Compound, Case, Theory, Remark, Result
two-atom system of uncharged Br and Hg in free space, "lowest electronic state found, head-on collision, by centre-of-mass energy", scalar-relativistic LDA, not checked against measurements, closest-approach distance at 1 eV 1.987 angstrom; closest-approach distance at 3 eV 1.877 angstrom; closest-approach distance at 10 eV 1.683 angstrom; closest-approach distance at 30 eV 1.456 angstrom; closest-approach distance at 100 eV 1.185 angstrom; closest-approach distance at 300 eV 0.948 angstrom
two-atom system of uncharged I and W in free space, "lowest electronic state found, head-on collision, by centre-of-mass energy", scalar-relativistic LDA, "not checked against measurements; lacks spin-orbit coupling, which matters here", closest-approach distance at 1 eV 1.981 angstrom; closest-approach distance at 3 eV 1.909 angstrom; closest-approach distance at 10 eV 1.754 angstrom; closest-approach distance at 30 eV 1.544 angstrom; closest-approach distance at 100 eV 1.263 angstrom
two-atom system of uncharged Nb and Ta in free space, "lowest electronic state found, head-on collision, by centre-of-mass energy", scalar-relativistic CCSD(T), not checked against measurements, closest-approach distance at 300 eV 0.932 angstrom; closest-approach distance at 1000 eV 0.702 angstrom; closest-approach distance at 3000 eV 0.519 angstrom
two-atom system of uncharged B and Cr in free space, "lowest electronic state found, head-on collision, by centre-of-mass energy", scalar-relativistic PBE0, not checked against measurements, closest-approach distance at 1 eV 1.437 angstrom; closest-approach distance at 3 eV 1.306 angstrom; closest-approach distance at 10 eV 1.101 angstrom; closest-approach distance at 30 eV 0.900 angstrom; closest-approach distance at 100 eV 0.688 angstrom; closest-approach distance at 300 eV 0.4976 angstrom